Simulation summary

At the GW (G0W0@r²SCAN) level, Ag2HgSiS4 [Pmn21] shows a theoretical E_gap of 1.73 eV.

At the HSE06 level, RbTl3Br4 [Cmmm, #65] shows a theoretical E_gap of 3.09 eV.

At the r²SCAN+rVV10 level, Rb4AgAuAs2 [C2/m, #12] shows a theoretical E_gap of 1.31 eV.

At the GW (G0W0@r²SCAN) level, CaMnF4 [I4/mcm, #140] shows a theoretical E_gap of 7.28 eV.

According to r²SCAN, Nd3EuO4Cl4 [Pmm2, #25] (remark: 4f levels left out) has a theoretical E_gap of 0.39 eV.

At the HSE06 level, BiIn2Se4 [Imma, #74] shows a theoretical E_gap of 0.00 eV.

At the r²SCAN level, MnFeCo2Ir2Ga2 [P-4m2, #115] shows a theoretical E_gap of 0.00 eV.

At the r²SCAN+U level, CaNbWO6 [Pc, #7] shows a theoretical E_gap of 1.09 eV.

At the HSE06 level, C14H15NO [Pc, #7] shows a theoretical E_gap of 4.39 eV.

According to r²SCAN, ZnRhTeO6 [P-31c] has a theoretical E_gap of 0.00 eV.

According to r²SCAN, Sc4Ni2PtCu [R-3m] has a theoretical E_gap of 0.00 eV.

According to HSE06, cristobalite-type BAsO4 [I-4] has a theoretical E_gap of 6.86 eV.

At the r²SCAN+rVV10 level, WMo2Te4Se2 [P3m1, #156] shows a theoretical E_gap of 0.27 eV.

At the HSE06 level, Rb2BaPt2(CN)8 [P4/mmm, #123] shows a theoretical E_gap of 2.78 eV.

At the r²SCAN+rVV10 level, CsGdSeS [P-6m2, #187] shows a theoretical E_gap of 2.29 eV.

According to r²SCAN+U, SrCr2F6 [C2/m, #12] has a theoretical E_gap of 2.49 eV.

According to HSE06, CsSb2F11 [P2_1/c, #14] has a theoretical E_gap of 7.19 eV.

According to r²SCAN, Pd3Pt4In [C2/m, #12] has a theoretical E_gap of 0.00 eV.

At the HSE06 level, FeSc7Cl12 [R-3, #148] shows a theoretical E_gap of 0.50 eV.

According to r²SCAN+U, InMoF6 [Fm-3m, #225] has a theoretical E_gap of 3.17 eV.

According to r²SCAN, Ti3PO2 [P-3m1, #164] has a theoretical E_gap of 0.00 eV.

At the HSE06 level, NaPuO4 [P21/c] shows a theoretical E_gap of 3.13 eV.

At the HSE06 level, 2H-LiNbSe2 [P6_3/mmc, #194] shows a theoretical E_gap of 1.01 eV.

According to r²SCAN+rVV10, ScSeCl [Pmmn, #59] has a theoretical E_gap of 1.67 eV.

According to r²SCAN, ScCo2IrB [P4/mmm, #123] has a theoretical E_gap of 0.00 eV.

According to HSE06, HfRhZnAl [F-43m, #216] has a theoretical E_gap of 0.00 eV.

According to r²SCAN+rVV10, La4GeAsN [Cmcm] has a theoretical E_gap of 0.00 eV.

At the HSE06 level, CeGdS2 [R-3m, #166] shows a theoretical E_gap of 0.00 eV.

According to GW (G0W0@r²SCAN), La2Ni2O5 [C2/c, #15] has a theoretical E_gap of 2.22 eV.

According to HSE06, LaAlS3 [P2_1/c, #14] has a theoretical E_gap of 2.58 eV.

At the HSE06 level, BaYMn2S5 [P4/mmm, #123] shows a theoretical E_gap of 0.00 eV.

According to HSE06, Cs2Rb2HgP2 [R-3m, #166] has a theoretical E_gap of 1.51 eV.